MnFe2Ni3 (Amm2, No. 38), (010) facet, film thickness 6.9 Å / HISS / calculated band gap 0.00 eV
TaRhP (Pnma, No. 62), (001) facet, film thickness 10.7 Å / r2SCAN meta-GGA / density of electronic states g(E) within roughly 0.2 eV on either side of the Fermi level 0.750 states/eV per atom
TlHCl2 (P21/m, No. 11), 2D form, 2 monolayers / rVV10 / cleavage energy Ecl 0.22 J m-2
HfTi2Ni2Si3 (Pm, No. 6), Cu_Ni (5-fold site), 1/8 substitution / HSE06 hybrid DFT / ΔE_sub 1.01 eV
K2PtH4 (P42/mnm, No. 136), (100) facet, film thickness 8.3 Å / r2SCAN meta-GGA / surface energy per unit area 0.25 J m-2
Mn4Rh3AuSb4 (P-43m) / BEEF-vdW / density of electronic states g(E) within roughly 0.4 eV on either side of the Fermi level 0.544 states/eV per atom / spin polarisation in the vicinity of the Fermi level 14.99 % / largest local spin magnetic moment μ_spin 3.826 μB / magnetocrystalline anisotropy K per atom (K > 0 for an easy axis) 0.000 meV/atom / uniaxial magnetocrystalline anisotropy constant Ku (positive for easy axis) 0.000 MJ/m³ / orbital magnetic moment of the most magnetic element 0.026 μB
MnCo3Al2 (P4/mmm), (101) surface, 5.4 Å film / HSE06 hybrid DFT / calculated band gap 0.00 eV
1T-TiS2 (P-3m1), sheet, 1 layer / rev-vdW-DF2 / heat of formation -1.39 eV atom⁻¹
Ga6P3As2Sb (Cm), neutral Ga vacancy (site 5 of 6), 36-atom cell, from the pure elements / DFT (PBEsol) (remark: doubtful) / E_f 2.65 eV
Fe2Sn3Pb (Fmm2, No. 42) / r2SCAN meta-GGA / calculated density 9.191 g/cm³ / average nearest-neighbour interatomic distance 2.794 angstrom / lattice constant a 5.364 angstrom / cell length b 9.598 angstrom / lattice constant c 9.474 angstrom / average distance from Sn to its 15 nearest neighbors 3.265 angstrom
Ta2MoWSi2C6 (Cm) / r2SCAN meta-GGA / B0 223 GPa
Mg6RhAg (I4/mmm) / r2SCAN+SOC (remark: doubtful: it includes the strain energy of another functional's geometry) / heat of formation -0.20 eV atom⁻¹